Computed values

Calculations on Zn$_2$SeTe(1 1 0) (space group I$\bar{4}$2d) (6.2 Å thick film) with hybrid DFT (HSE06) yield a ⟨d$_{NN}$⟩ of 2.462 Å, a film thickness (nucleus to nucleus) of 4.711 Å and a minimum interatomic distance of 2.391 Å.

Calculations on the (10-10) surface of Tl2MnGeCl6 (space group R-3) (8.3 Å film) with HISS (remark: not the ground state) yield a net magnetic moment μ of 0.5 Bohr magnetons per atom.

Calculations on Cu$_4$Cd$_2$Si$_2$Te$_3$S$_5$ (space group Pm) with hybrid DFT (HSE06) yield a ΔE$_f$ of -0.5 eV atom⁻¹.

Calculations on V$_2$AlN (space group R$\bar{3}$m) with DFT (r2SCAN) yield an electronic density of states near the Fermi level (within about 0.2 eV) of 0.981 states/eV per atom and a ⟨v$_F$⟩ of 2.444 10⁵ m/s.

Calculations on a Bi$_{Sn}$ center (site 1 of 4) in SnSiGe$_2$ (space group P3m1) (on 1 of 12 sublattice sites) with DFT-LDA yield a theoretical E$_{LUMO}$ − E$_{HOMO}$ of 0.000 eV.

With PET-OMAD-S (machine-learned potential), we obtain for the (110) surface of CdSiN2 (space group I-42d) (10.1 Å film) a specific surface energy of 1.9 J m⁻².

Calculations on a neutral vanadium-on-Si antisite defect (6-fold site) in TaVSi (space group P$\bar{6}$2m) (cell size N$_{atoms}$ = 27) with mBEEF (remark: doubtful) yield an electronic density of states near the Fermi level (within about 0.4 eV) of 0.503 states/eV per atom, a spin polarization near the Fermi level of -5.52 %, a net magnetic moment of the simulation cell (spin only) of 8.939 Bohr magnetons and a highest spin moment of any atom of 1.318 Bohr magnetons.

Calculations on a V$_{Pt}^{×}$ center in YPt$_2$Al$_3$ (space group P$\bar{3}$m1) (54-atom cell, chemical potentials of the pure elements) with PET-OMat-S (machine-learned potential) yield a formation enthalpy of 2.3 eV.